Calculated properties

At the r2SCAN level, a Ge dangling bond (backed by three Ge) with added F near the interface of GeO2 on Ge(001) (model 2) (0.0 Å into the Ge from interface 2) (remark: one site in one model; the site was built around H, so may be tight; a lower structure may be missing; not checked against measurements) shows a binding energy (positive if bound) relative to interstitial F 8.8 Å into the Ge (Fermi level at the VBM of Ge) of 1.55 eV, a binding energy (positive if bound) relative to interstitial F 8.8 Å into the Ge (Fermi level at mid-gap of Ge) of 1.28 eV and a binding energy (positive if bound) relative to interstitial F 8.8 Å into the Ge (Fermi level at the CBM of Ge) of 1.02 eV.